Simulation summary

According to r2SCAN+rVV10, Fm-3m NaF(100) on Pm-3m BaZrO3(100) has a work of separation of 0.73 J/m2, a shortest interatomic distance across the interface of 2.23 Å and an interface dipole potential of -0.76 eV.
According to r2SCAN+rVV10, orthorhombic magnesium germanium nitride (010)/tetragonal InGaP2(112) [zincblende (110)] has a work of separation of 1.41 J/m2, a shortest interatomic distance across the interface of 1.72 Å and an interface dipole potential of -0.67 eV.
At the r2SCAN+rVV10 level, orthorhombic AlGaN2(100) [wurtzite (11-20)]/cubic hafnium oxide (110) shows a work of separation of 2.10 J/m2, a shortest interatomic distance across the interface of 1.78 Å and an interface dipole potential of 1.66 eV.
According to r2SCAN+rVV10, rutile-type iridium oxide (100)/chalcopyrite silver indium telluride (110) (remark: this method failed a lab check: work of separation) has a work of separation of 1.35 J/m2.
According to r2SCAN+rVV10, cubic zinc telluride (110)/cubic TbNiSb(110) has a work of separation of 1.58 J/m2, a shortest interatomic distance across the interface of 2.64 Å and an interface dipole potential of 0.46 eV.
According to r2SCAN+rVV10, hexagonal Ti3Se4(10-10)/L12-ordered CuAu3(110) has a work of separation of 1.62 J/m2, a shortest interatomic distance across the interface of 2.57 Å and a work function difference (Ti3Se4 minus CuAu3) of -1.44 eV.
According to r2SCAN+rVV10, rhombohedral RbLaSe2(0001)/rhombohedral LaCuO2(01-12) has a work of separation of 0.20 J/m2, a shortest interatomic distance across the interface of 2.85 Å and an interface dipole potential of -0.79 eV.
According to r2SCAN+rVV10, magnesium(0001) on magnesium oxide (001) (remark: this method failed a lab check: a work of adhesion's change between two substrates) has a work of separation of 0.43 J/m2, a work of adhesion (capped at twice the metal surface energy) of 0.43 J/m2 and a contact angle (CA) of 110 deg.